Calculated properties

Task: estimate the DFT-HSE06 result for a neutral germanium antisite on the lithium site (site 2 of 2) in PbLi2GeCl6 in R3, rhombohedral (40-atom cell, from the pure elements).
Answer: formation energy 5.16 eV

Q: What does MVS give for a neutral vacant selenium site in AgYBaS2Se in Cmcm, orthorhombic (36-atom cell)?
A: The computed widest gap near the Fermi level is 1.400 eV and the computed gap between filled and empty levels is 1.400 eV.

Task: estimate the SCAN+rVV10 result for HgAg2SiS3Se in Cm, monoclinic (remark: doubtful: it includes the strain energy of another functional's geometry).
Answer: formation energy -0.38 eV per atom

Task: estimate the DFT-PBEsol result for a neutral vacant selenium site (next to 3 In and 3 Sb) in a sheet of InSbSe3 (20-atom cell).
Answer: electron affinity 4.70 eV